According to DFT-HSE06, the (010) surface of La3ScO6 [Amm2] (4.7 Å film) (remark: doubtful: the cell's symmetry or starting geometry may have kept it from a lower structure) has a surface energy σ of 2.01 J m-2.
At the DFT-PBEsol level, SnCu3Sb [P21/m, #11] shows an electronic DOS in a window of about ±0.4 eV centered on the Fermi energy of 0.366 states/eV per atom, a G_Hill of 19.49 GPa, a VRH Young's modulus of 54.93 GPa, a maximum zone-centre vibrational frequency of the computational cell of 190.2 cm-1, a ν_VRH of 0.409 and a longitudinal sound velocity v_l (polycrystalline) of 3.844 km/s.
At the DFT-PBEsol level, the (100) CuNiNb6 surface [I4/mmm, #139] (9.3 Å thick layer) shows a surface energy σ of 2.31 J m-2.
At the optB88-vdW level, the (11-20) surface of Y3C [R-3m] (7.1 Å film) shows a vacuum work function of 2.91 eV.
According to DFT-HSE06, strontium at the yttrium position (Sr_Y) in In2YKCl6 [R3, #146] (1 out of 4) (remark: doubtful: it includes the strain energy of another functional's geometry) has a ΔE_sub of 1.82 eV.
At the DFT-PBEsol level, V2Lu2SeO7 [P1, #1] (near configuration) shows a net spin magnetization integrated over the cell of 2 μB, a maximum spin magnetic moment on a single atom of 0.701 μB and a pair binding energy (negative = bound) of -0.804 eV.
According to r2SCAN+SOC, the (010) surface of ZrMoGe [Pnma] (5.3 Å film) has a surface energy σ of 2.43 J m-2.
At the vdW-DF3-opt1 level, the (001) bismuth oxysulphide surface [Pnnm, #58] (9.5 Å thick layer) (remark: doubtful: it includes the strain energy of another functional's geometry) shows a surface energy σ of 0.91 J m-2.
At the BEEF-vdW level, cadmium at the platinum position (Cd_Pt) (10-fold site) in Pt2Ge [P31m, #157] (1 out of 18) shows a ΔE_sub of 1.16 eV.
According to DFT-PBEsol, CoRhNb2 [P4/mmm, #123] has a formation energy from the elements of -0.25 eV per atom.
According to DFT-PBEsol, beryllium at the boron position (Be_B) in AgBGeO4 [I-4, #82] (1 out of 4) has a net spin magnetization integrated over the cell of 1 μB and a maximum spin magnetic moment on a single atom of 0.143 μB.
At the DFT-PBEsol level, Bi3AsSe3 [P21/m, #11] shows an atomic volume of 28.8 A^3/atom.
At the DFT-PBEsol level, Sn2ZnBeAs4 [I-42m, #121] shows a formation energy from the elements of -0.15 eV per atom.
At the DFT-HSE06 level, a neutral Si-on-B antisite (9-fold site) in Fe6B2Si [Immm] (36-atom cell, from the pure elements) (remark: doubtful: it includes the strain energy of another functional's geometry) shows an energy of formation of 2.96 eV.
At the rVV10 level, chlorine at the sulfur position (Cl_S) in BiAgSBr2 [Cmcm, #63] (1 out of 6) shows a ΔE_sub of 0.03 eV.
According to DFT-HSE06, gallium at the tellurium position (Ga_Te) in caesium tellurite [P3, #143] (1 out of 6) has a calculated largest eigenvalue gap in the neighborhood of the Fermi level of 3.556 eV, a calculated energy gap between occupied and unoccupied states of 0.919 eV, a net spin magnetization integrated over the cell of 1 μB and a maximum spin magnetic moment on a single atom of 0.304 μB.
At the DFT (LDA) level, Sr2BiSbO6 [R3] (remark: doubtful) shows a hole effective mass (harmonic mean over directions) of 3.956 mₑ.
At the DFT-PBEsol level, BiBa2KO5 [Immm, #71] shows a calculated largest eigenvalue gap in the neighborhood of the Fermi level of 1.572 eV and a calculated energy gap between occupied and unoccupied states of 1.572 eV.
At the DFT-HSE06 level, the (11-20) surface of NaYTl2Cl6 [R-3] (11.3 Å film) shows a mean distance to the closest neighbouring atom of 2.703 Å, an extent of the slab's atomic coordinates along the surface normal of 10.32 Å and a minimum distance between any two atoms of 2.534 Å.
At the DFT (LDA) level, a neutral niobium vacancy (V_Nb) in Pd6NbSc [P4/mmm, #123] (supercell size: 32 atoms) shows an electronic DOS in a window of about ±0.4 eV centered on the Fermi energy of 0.536 states/eV per atom.
At the DFT-HSE06 level, a (101) film of Fe2Co4CGe2 (about 12 Å thick ({111} on the underlying cubic axes), with Ir for the outermost Co) (remark: doubtful) shows a vacuum work function of 4.50 eV.
At the DFT-PBEsol level, Bi substituting for Te in CuGa2Te4 [P-42m] (1 in 16) shows an electronic DOS in a window of about ±0.4 eV centered on the Fermi energy of 0.379 states/eV per atom.
At the BLYP+U+SOC level, uranium(V,VI) oxide [P-31m, #162] (remark: doubtful) shows an electronic DOS in a window of about ±0.4 eV centered on the Fermi energy of 0.208 states/eV per atom.
At the PBEsol+DMFT level, the (001) surface of NdTiGe [P4/nmm] (7.8 Å film) shows a largest long-lived d-shell local moment in the paramagnetic state of 0.435 μB, a maximum short-time (τ = 0) d-shell moment of 1.657 μB and a quasiparticle mass enhancement factor m*/m_b of 1.470.
According to HISS+SOC, the (010) CdSbO2Cl surface [P21/m, #11] (10.0 Å thick layer) (remark: doubtful: it includes the strain energy of another functional's geometry) has a surface energy σ of 0.51 J m-2.
According to r2SCAN+rVV10, Fe substituting for Pd in PdIn [Pm-3m] (1 in 16) has a ΔE_sub of 1.74 eV.
At the DFT-PBEsol level, Cd substituting for Sb in Mn2Pd4SnSb [R-3m] (1 in 4) shows a ΔE_sub of -0.05 eV.
According to DFT (LDA), ruthenium at the silicon position (Ru_Si) in Bi2Si3O9 [P63/m, #176] (1 out of 6) (remark: doubtful) has a calculated largest eigenvalue gap in the neighborhood of the Fermi level of 1.497 eV.
According to DFT-r2SCAN, ZnLaSi [I-4m2, #119] has a calculated bandgap energy of 0.00 eV.
At the DFT-r2SCAN level, a neutral boron interstitial defect (B_i) in AlV2 [I4/mmm, #139] (in the aluminum-rich limit, using a cell of 27 atoms) shows an energy of formation of 0.80 eV.
At the rVV10 level, Ba3Al5 [P63/mmc] shows an electronic DOS in a window of about ±0.4 eV centered on the Fermi energy of 0.506 states/eV per atom.
According to DFT-HSE06, the (010) scandium sesquitelluride surface [P21/m, #11] (8.1 Å thick layer) has an electron affinity (EA) of 4.16 eV.